Simulation summary

G0W0@r²SCAN + r²SCAN relaxation energies run on HfO2 (Pca21), interstitial C (remark: a lower state may be missing; an unsure finite-size correction; the host's gap may be too narrow; not converged with the cell's size; not checked against measurements) finished: transition level ε(+4/+2) measured from the VBM = 2.51 eV
HSE06 + a hydrogenic model with r²SCAN's band mass run on 4H-CSi (P6₃mc), Si-site P (PSi), on the 2a site with 4 C neighbours at a mean 1.88 Å (remark: the host's gap may be too narrow; this method missed its lab check) finished: transition level ε(+1/0) measured from the VBM = 3.09 eV, transition level ε(+1/0) measured down from the CBM = 0.05 eV; vs measured: CSi (4H, P63mc): defect level below the conduction band 53 meV (for P, 300 K, donor, hexagonal site), defect level below the conduction band 60 meV (for P, donor, hexagonal Si site)
r²SCAN with HSE06 band edges run on alpha-N₄Si₃, Si-site Er (ErSi), on the 6c site with 4 N neighbours at a mean 1.74 Å (remark: a charge may not be stable; the host's gap may be too narrow; this method missed its lab check; 4f levels left out) finished: transition level ε(+1/0) measured from the VBM = 1.47 eV, transition level ε(+1/0) measured down from the CBM = 4.66 eV, transition level ε(0/-1) measured from the VBM = 1.51 eV, transition level ε(0/-1) measured down from the CBM = 4.62 eV
r²SCAN with HSE06 band edges + a polaron self-interaction correction run on HfZrO4 (P21), C on Hf's site, an ordered alloy (remark: the host's gap may be too narrow; the carriers probably lie mostly on the host's atoms) finished: transition level ε(+1/0) measured from the VBM = 0.98 eV, transition level ε(+1/0) measured down from the CBM = 4.72 eV
DD-RSH-CAM run on wurtzite InN (P6₃mc), In-site Zn (ZnIn) (remark: an unsure finite-size correction; this method missed its lab check) finished: transition level ε(0/-1) measured from the VBM = 0.53 eV, transition level ε(0/-1) measured down from the CBM = 0.15 eV
r²SCAN+rVV10 with HSE06 band edges + a polaron self-interaction correction run on h-BN, B-site Be (BeB) (remark: may be too deep; the host's gap may be too narrow; this method missed its lab check) finished: transition level ε(0/-1) measured from the VBM = 1.24 eV, transition level ε(0/-1) measured down from the CBM = 4.27 eV; vs measured: BN (zinc blende, F-43m): defect level above the valence band 0.3 eV (for Be, acceptor, activation energy, electrical measurements)
r²SCAN+rVV10 with HSE06 band edges run on 2H-Se₂W (P6₃/mmc), W-site Mn (MnW) (remark: a lower state may be missing; less sure for a partly filled d or f shell; this method missed its lab check) finished: transition level ε(+1/0) measured from the VBM = 0.22 eV, transition level ε(+1/0) measured down from the CBM = 1.28 eV
r²SCAN+rVV10 with HSE06 band edges run on B3 AlSb, Zn interstitial (Znᵢ) (remark: a lower state may be missing; spin-orbit coupling matters here, and is left out) finished: transition level ε(+1/0) measured from the VBM = 0.61 eV, transition level ε(+1/0) measured down from the CBM = 1.15 eV